DFT results

r²SCAN on HSE06 geometries gives a magnesium-on-gallium substitution (Mg_Ga) in wurtzite GaN (charge 0, spin 1/2, about C1 symmetry, nucleus: Ga with 4 N at 1.94 to 1.95 Å, 4.85 Å from the atom with the most spin) (remark: may not be the lowest state of this charge; the cell is far too small for this state; the isotropic part lacks core polarization; in a test radical the isotropic part was over 25% off the all-electron value) an A_iso(⁶⁹Ga) of -20.5 MHz and an axial hyperfine coupling constant b of ⁶⁹Ga (with A∥ = a + 2b) of 0.81 MHz.